Computed values

[r²SCAN] Ca₃PtO₆ (R3̄, no. 148): mean Bader atomic volume of calcium = 12.0 Å³, mean Bader atomic volume of platinum = 11.3 Å³, mean Bader atomic volume of oxygen = 15.2 Å³
[r²SCAN] Ba₂SrAl₂Si₂ (Immm, no. 71): mean Bader atomic volume of barium = 31.7 Å³, mean Bader atomic volume of strontium = 21.5 Å³, mean Bader atomic volume of aluminum = 19.2 Å³, mean Bader atomic volume of silicon = 42.4 Å³
[r²SCAN] Tl₂YNpO₈ (Cmmm, no. 65): mean Bader atomic volume of thallium = 16.3 Å³, mean Bader atomic volume of yttrium = 13.0 Å³, mean Bader atomic volume of neptunium = 13.4 Å³, mean Bader atomic volume of oxygen = 15.0 Å³
[r2SCAN+rVV10] ordered AgI₀.₂₅Br₀.₂₅Cl₀.₅ (I4̄, no. 82): mean Bader atomic volume of silver = 24.4 Å³, mean Bader atomic volume of iodine = 42.7 Å³, mean Bader atomic volume of bromine = 34.2 Å³, mean Bader atomic volume of chlorine = 28.2 Å³
[r²SCAN] ordered In₀.₅Ga₀.₅ (C2/m, no. 12): mean Bader atomic volume of indium = 24.7 Å³, mean Bader atomic volume of gallium = 20.5 Å³
[r2SCAN+U] Sr₂FeTaO₆ (Fm3̄m, no. 225): mean Bader atomic volume of strontium = 16.1 Å³, mean Bader atomic volume of iron = 7.2 Å³, mean Bader atomic volume of tantalum = 8.7 Å³, mean Bader atomic volume of oxygen = 13.0 Å³
[r²SCAN] RhAg₂Ga₈ (C2/m, no. 12): mean Bader atomic volume of rhodium = 19.5 Å³, mean Bader atomic volume of silver = 19.6 Å³, mean Bader atomic volume of gallium = 16.8 Å³
[r²SCAN] ZrNi2Ga2 (P4/nmm): mean Bader atomic volume of zirconium = 14.8 Å³, mean Bader atomic volume of nickel = 14.8 Å³, mean Bader atomic volume of gallium = 14.6 Å³